formula & symmetry & system & method & remark & result \\
\hline
Ge-H cleavage reaction between F⁻(aq) and the Ge(SiH$_{3}$)$_{2}$(OH)-H cluster model of SiGe & - & 3 further explicit waters, etchant at 1 mol/L, associative path & r2SCAN-D4/SMD//B3LYP-D4 & this method missed its lab check & Gibbs energy change ΔG for forming the prereaction complex from the separated reactants at 25 °C 20.3 kJ mol⁻¹; ΔG(INT) vs. separated reactants (adduct, 25 °C) 41.3 kJ mol⁻¹; ΔG‡ of TS2 measured from the separated reactants at 25 °C (Ge–H scission and 2 H transfers) 121.8 kJ mol⁻¹; product-complex free energy at 25 °C, referenced to the free reactants 24.5 kJ mol⁻¹ \\
the gas-phase reaction SbCl3(NHMe2) → SbCl3 + HNMe2 & - & - & PBE0-D3(BJ) & - & reactant Sb-N distance to the leaving group 2.598 Å; summed Wiberg-Mayer bond order to the departing ligand 0.23; relaxed bond force constant k$_{relaxed}$ for the bond that dissociates 38 N/m; total Bader charge of the departing ligand in the reactant complex 0.09 e; D$_{e}$ to unrelaxed fragments 76 kJ mol⁻¹ \\
low-density amorphous structure of InGaZnO$_{4}$ at 4.75 grams per cubic centimetre & - & Zn atom (bonded to 4 O; 3.39 Å from the defect) at interstitial H (charge +1; as a hydroxyl; nearest metals Zn at 2.4 Å, Zn at 2.4 Å, Ga at 2.7 Å, In at 2.9 Å and Zn at 3.4 Å) & r2SCAN & such values missed their lab check; a learned potential made the glass; the sign means little, as η is near 1 & C_Q(⁶⁷Zn) 33.7 MHz; asymmetry η$_{Q}$ of the quadrupole coupling tensor 0.96 \\
vapor-phase NH$_{3}$ addition to WOF$_{4}$ producing W(NH$_{2}$)(OH)F$_{4}$ & - & - & r2SCAN-D4//ωB97X-D3(BJ) & not checked against measurements & molar reaction enthalpy Δ$_{r}$H at T = 298 K -3.1 kJ mol⁻¹ \\
tetragonal hafnium silicate & I4$_{1}$/amd & vacancy on the hafnium sublattice, charge -3, spin 1/2, about Cs symmetry, nucleus: O with 1 Si at 1.63 Å and 2 Hf at 2.11 to 2.31 Å, 2.84 Å from the atom with the most spin, mean of 2 alike & HSE06 & this charge is never the stable one & ¹⁷O Fermi contact term -4.02 MHz; anisotropic part b of the ¹⁷O hyperfine interaction (A∥ = a$_{iso}$ + 2b) -3.70 MHz; nuclear quadrupole coupling constant of ¹⁷O 3.05 MHz; asymmetry of the EFG tensor 0.89; net spin within the atom's Voronoi cell 0.019 electrons; l = 0 projected spin population in the atom's PAW sphere 0.001 electrons \\
wurtzite gallium nitride & P6$_{3}$mc & rhodium at an interstitial site, net spin 1 μB at charge 0 and 0 μB at charge -1, in a metastable form at charge 0 & DD-r2SCAN & such values missed their lab check & photoluminescence linewidth at 0 K for recombination of a valence-band hole with the defect in charge state -1 0.42 eV \\
solid-phase BBr$_{3}$ & - & molecular crystal, space group P63/m, 2 formula units per primitive cell & r2SCAN-D4//rev-vdW-DF2 & the same calculation in rev-vdW-DF2 missed its lab check on differences between like compounds; melting and decomposition are ignored; the crystal's vibrations may need more k-points & base-10 logarithm of the vapor pressure in Pa at -100 °C 1.0; base-10 logarithm of the vapor pressure in Pa at -50 °C 3.7; base-10 logarithm of the vapor pressure in Pa at 0 °C 5.4; base-10 logarithm of the vapor pressure in Pa at 25 °C 6.0; T$_{subl}$ at p$_{sat}$ = 1 Torr 191 K \\
4H-silicon carbide & - & iridium replacing silicon, in its lowest form at each charge & HSE06 & its two charges lie on unlike sites or axes; not checked against measurements & (+1/0) defect level above the top of the valence band 1.75 eV; pressure derivative of the (+1/0) level position above the valence-band maximum 3 meV/GPa; rate of change with pressure of E$_{C}$ − E$_{T}$ for the (+1/0) level 0 meV/GPa \\
amorphous mixed oxide of indium, gallium and zinc in the atomic proportions 1:2:1 & - & Ga atom (bonded to 5 O; 2.60 Å from the defect) at interstitial H (charge -1; as a hydroxyl; nearest metals In at 2.6 Å, Ga at 2.6 Å, In at 2.6 Å, Ga at 2.9 Å and Ga at 3.3 Å) & LAK on r2SCAN geometries & such values missed their lab check; a learned potential made the glass; metals trap two of the electrons, and in HSE06 such forms are almost never as stable as charge +1; includes a lasting rearrangement of the glass & C_Q (e²qQ/h) of ⁷¹Ga -12.1 MHz \\
bare NiAl(110) & - & surface Al atom (bonded to 6 Ni and 2 Al, and to O of the adsorbate; 0.2 Å above the adsorbate-free surface's top heavy atom) beside intact adsorbed EtOH, coverage 1.08 per nm² & r2SCAN ΔSCF on r2SCAN+rVV10 geometries & its lab check passed, but had no case like this; its calibration, in a metal, may not carry over & aluminum 2p3/2 electron binding energy below the Fermi level after calibration against a single experimental peak 72.86 eV \\
A-lanthanum oxide & - & rhenium replacing lanthanum & HSE06 & - & zero-phonon line for electron capture in charge state +3 2.76 eV; d$_{FC}$ (electron capture, initial charge state +3) 1.39 eV; ⟨ħω⟩ (e⁻ capture, initial q = +3) 76 meV; lower bound on the electron–phonon coupling strength (Huang–Rhys S) for electron capture at defect charge +3 18.5; classical ΔE$_{b}$ for nonradiative electron capture at charge +3 0.33 eV; luminescence band maximum for radiative capture of an electron by the defect with charge +3 1.36 eV \\
Al(C2H5)Cp adsorbed on Al-terminated Al3Ta(110) & - & - & r2SCAN+rVV10//rev-vdW-DF2 & the same calculation in rev-vdW-DF2 missed its lab check & ΔE$_{f}$ (vs. Al(s), CH$_{4}$(g), H$_{2}$(g)) 7.00 eV \\
hexagonal titanium rhenium silicide (TiReSi) & P$\bar{6}$2m & r2SCAN structure & r2SCAN+SOC + Boltzmann transport with a constant mean free path & not checked against measurements & orbital magnetoresistance with the field perpendicular to the current (three-axis average, field × mean free path = 100 T nm) 1.5 %; orbital magnetoresistance with the field perpendicular to the current (three-axis average, field × mean free path = 1000 T nm) 41 %; three-axis-averaged longitudinal orbital magnetoresistance at Bλ = 100 T·nm 0.85 %; three-axis-averaged longitudinal orbital magnetoresistance at Bλ = 1000 T·nm 16 % \\
gaseous RhCl2(NH2) & - & name: amidodichlororhodium & ωB97M-V//ωB97X-D3(BJ) & not checked against measurements & vertical electron detachment energy of the anion 3.45 eV \\
dissociation of adsorbed MoF$_{2}$ into adsorbed MoF and F on Mo(110) & - & - & optB88-vdW//rev-vdW-DF2 & the same calculation in rev-vdW-DF2 missed its lab check & activation energy from the adsorbed reactant 0.93 eV \\
Mo3Si & Pm-3n & F migration by the interstitial mechanism, at the highest saddle for diffusion in three dimensions, F next to 3 Mo and 2 Si & r2SCAN & - & ħω of F (softer of two modes perpendicular to the path, fixed host) 62 meV; higher vibrational energy ħω of F perpendicular to the migration path (host atoms fixed) 62 meV \\
AlMe2Cl adsorbed on bare bixbyite In2O3(111) & - & coverage 0.56 per nm², intact & rev-vdW-DF2//r2SCAN+rVV10 & not checked against measurements; counts from the monomer, though the vapour can be largely dimers & E$_{ads}$ (negative for stable adsorption) -2.68 eV \\
gas-phase dissociation InH3(py) → InH2(py) + H & - & py: pyridine & PBE0-D3(BJ)//ωB97X-D3(BJ) & not checked against measurements & bond dissociation energy (BDE) at 0 K 3.01 eV \\
amorphous mixed oxide of indium, gallium and zinc in the atomic proportions 4:2:3 & - & O atom (bonded to 3 In; 3.73 Å from the defect) at interstitial H (charge +1; as a hydroxyl; nearest metals Ga at 2.4 Å, Zn at 2.5 Å, In at 2.5 Å, Zn at 2.7 Å and In at 2.7 Å) & LAK on r2SCAN geometries & such values missed their lab check; a learned potential made the glass & ¹⁷O QCC (C_Q) 5.37 MHz \\
amorphous SiO$_{2}$ with 4.1 OH groups/nm² & - & C atom (in C7H6O; bonded to H, O and C, and to O of the surface) of reacted benzaldehyde (inserted into a surface Si-O bond), coverage 0.69 per nm² & r2SCAN+rVV10 & one small patch, and a learned potential made the glass; the surface is metastable, as it has a lower form; other products may be lower & C–H bond length 1.10 Å; C–O bond length 1.43 Å; bond distance R(C–C) 1.50 Å; C(adsorbate)-O(surface) bond distance 1.40 Å; vertical position with respect to the top non-H surface atom prior to adsorption -1.1 Å \\
CH$_{4}$ on mono-Cl-terminated Si(100)-(2×1), both dimer atoms carrying one Cl each & - & coverage 0.85 per nm², intact & RPA+rSE@PBEsol//r2SCAN+rVV10 & not checked against measurements & E$_{ads}$ (negative for stable adsorption) -0.11 eV \\
gaseous TiCp(NH2) & - & name: amido(cyclopentadienyl)titanium & PBE0-D3(BJ)//ωB97X-D3(BJ) & the singlet is spin-contaminated, so the true gap is probably about twice this & ΔE$_{elec}$(singlet − triplet) 0.32 eV \\
dissociative electron capture by gaseous GeOCl to give GeO⁻ and atomic chlorine & - & - & ωB97M-V//ωB97X-D3(BJ) & not checked against measurements & 0 K thermochemical limit for the reaction 1.17 eV \\
dissociation step HCl(a) → Cl(a) + H(a) on CsCl-type RuSi(110) terminated by both Ru and Si & - & - & harmonic transition-state theory on RPBE//rev-vdW-DF2 & the reactant is unbound in this method, so this means little & log10 of the forward rate constant in s⁻¹ at 200 °C 11.5; log10 of the forward rate constant in s⁻¹ at 300 °C 11.6; log10 of the forward rate constant in s⁻¹ at 400 °C 11.7 \\
Si$_{36}$F$_{8}$O$_{68}$ model of FSG (SiOF) containing 7 atom % F & - & one Kr atom, at one cell's lowest site, centred 3.07 Å from the nearest atom of the undisturbed glass, closest contact Kr to F 3.13 Å, at rest & r2SCAN+rVV10 & the glass is a bond-switching model & rigid-host harmonic ω$_{max}$ of the guest 70 cm⁻¹; 2nd largest harmonic wavenumber of the guest species with the host immobilized 60 cm⁻¹; rigid-host harmonic frequency ω of guest mode 3 (in descending order of frequency) 30 cm⁻¹ \\
anatase TiO2 with 4 Sc for Ti and 2 O vacancies in 8 formula units & - & lowest arrangement found, stress-free, space group C2/m & r2SCAN+rVV10 & not checked against measurements; the anatase cell is partly reconstructed & calculated band gap 4.20 eV \\
splitting of CH$_{3}$C(C)CHC(CH$_{3}$)CO* into co-products CH$_{3}$C(C)CHCCH$_{3}$* and CO* on the (0001) face of ruthenium & - & - & harmonic transition-state theory on RPBE//rev-vdW-DF2 & - & log10 of the forward rate constant in s⁻¹ at 200 °C 4.5; log10 of the forward rate constant in s⁻¹ at 300 °C 6.1; log10 of the forward rate constant in s⁻¹ at 400 °C 7.2; log10 of the backward rate constant in site⁻¹ s⁻¹ at 300 °C and unit coverages 0.0 \\
the gas-phase reaction AlH(CH3)2 → Al(CH2)(CH3) + H2 & - & - & ωB97M-V//PBE0-D3(BJ) & this method missed its lab check on main-group barriers & activation enthalpy of an individual reaction step at 298 K 294.7 kJ mol⁻¹ \\
amorphous In-Ga-Zn oxide (In:Ga:Zn = 2:1:1) & - & Ga atom (bonded to 4 O; 2.78 Å from the defect) at an O vacancy holding one H (charge +1; as H on metal; the missing O was bonded to 2 In and 1 Ga; nearest metals In at 2.1 Å, In at 2.1 Å, Ga at 2.8 Å, Zn at 3.7 Å and Ga at 3.9 Å) & HSE06 on r2SCAN geometries & such values missed their lab check; a learned potential made the glass; includes a lasting rearrangement of the glass & C_Q (e²qQ/h) of ⁷¹Ga -14.1 MHz \\
distorted cubic TaN(100) without adsorbates & - & surface N atom (bonded to Ta, and to C of the adsorbate; 1.6 Å above the adsorbate-free surface's top heavy atom) beside reacted CO (turned into CNO (with N from the slab, on Ta)), coverage 0.65 per nm² & r2SCAN ΔSCF on r2SCAN+rVV10 geometries & its lab check passed, but had no case like this; the thin slab distorts; the surface is metastable, as it has a lower form; includes a rearrangement of the slab; the slab is probably too thin, so it may be 0.4 eV off; other products may be lower & nitrogen 1s electron binding energy below the Fermi level after calibration against a single experimental peak 398.76 eV; binding energy offset of the nitrogen 1s photoemission peak from the substrate's own peak 0.34 eV; initial-state part of BE(N 1s) − BE(substrate N 1s) -1.15 eV; final-state component of the N 1s CLS (referenced to the substrate line) 1.49 eV \\
gaseous FeCp(CO) & - & name: carbonyl(cyclopentadienyl)iron & B2GP-PLYP-D3(BJ)//ωB97X-D3(BJ) & not checked against measurements; spin-contaminated & vertical ionization energy 7.19 eV; vertical electron affinity EA_v 0.57 eV; electron affinity (adiabatic) 0.91 eV; vertical electron detachment energy of the anion 0.66 eV \\
In4 on S-deficient monolayer MoS$_{2}$ (freestanding, one S vacancy per 16 top S sites) & - & lowest form found, unreacted with the surface & r2SCAN+rVV10 & this method missed its lab check; the flat form isn't level & E$_{b}$/n relative to isolated gas-phase atoms (positive = bound) 2.36 eV \\